- K2ThTe3O12 in Pnma: r²SCAN average Bader charge of K 0.90 e, average Bader charge of Th 2.85 e, average Bader charge of Te 3.45 e, average Bader charge of O -1.25 e
- Sc2Co2Sn2C in C2/m: r²SCAN average Bader charge of Sc 1.59 e, average Bader charge of Co -0.20 e, average Bader charge of Sn -0.61 e, average Bader charge of C -1.56 e
- tetragonal Cl4Cs2I2W in I4/mmm: r²SCAN+U+rVV10 average Bader charge of Cs 0.86 e, average Bader charge of W 1.92 e, average Bader charge of I -0.51 e, average Bader charge of Cl -0.66 e
- tetragonal CuNdOSe in P4/nmm: r²SCAN average Bader charge of Nd 2.10 e, average Bader charge of Cu 0.35 e, average Bader charge of O -1.38 e, average Bader charge of Se -1.06 e
- tetragonal SCOC in I4/mmm: r²SCAN+U average Bader charge of Sr 1.60 e, average Bader charge of Cu 1.08 e, average Bader charge of O -1.33 e, average Bader charge of Cl -0.82 e
- tetragonal PdPt7Si2 in I4/mmm: r²SCAN average Bader charge of Pd 0.17 e, average Bader charge of Pt -0.53 e, average Bader charge of Si 1.77 e
- hexagonal Bi2Ca3PtSn3 in P-62m: r²SCAN+rVV10 average Bader charge of Ca 1.39 e, average Bader charge of Pt -1.44 e, average Bader charge of Sn -0.13 e, average Bader charge of Bi -1.18 e
- tetragonal Br2ClLi6N in I4/m: r²SCAN average Bader charge of Li 0.89 e, average Bader charge of N -2.47 e, average Bader charge of Br -0.96 e, average Bader charge of Cl -0.95 e
- orthorhombic HfPSe in Immm: r²SCAN average Bader charge of Hf 1.91 e, average Bader charge of P -0.93 e, average Bader charge of Se -0.98 e
- monoclinic BiRuSe in P21/c: r²SCAN average Bader charge of Bi 0.43 e, average Bader charge of Ru 0.00 e, average Bader charge of Se -0.43 e
- triclinic C20H24N2O14Rb2 in P-1: r²SCAN+rVV10 average Bader charge of Rb 0.90 e, average Bader charge of C 0.50 e, average Bader charge of O -1.26 e, average Bader charge of N -1.26 e, average Bader charge of H 0.35 e
- tetragonal AuPt5Si in P4/mmm: r²SCAN average Bader charge of Pt -0.37 e, average Bader charge of Au 0.05 e, average Bader charge of Si 1.79 e
- CeAc(BO3)2 in C2/c: r²SCAN+U average Bader charge of Ce 2.24 e, average Bader charge of Ac 2.39 e, average Bader charge of B 2.40 e, average Bader charge of O -1.57 e
- orthorhombic BaF11Ta2 in Ibam: r²SCAN average Bader charge of Ba 1.80 e, average Bader charge of Ta 3.09 e, average Bader charge of F -0.73 e
- orthorhombic AuCsPo in Pmma: r²SCAN+rVV10 average Bader charge of Cs 0.77 e, average Bader charge of Au -0.39 e, average Bader charge of Po -0.38 e
- tetragonal InSb2Zr5 in I4/mcm: r²SCAN average Bader charge of Zr 0.97 e, average Bader charge of In -1.39 e, average Bader charge of Sb -1.73 e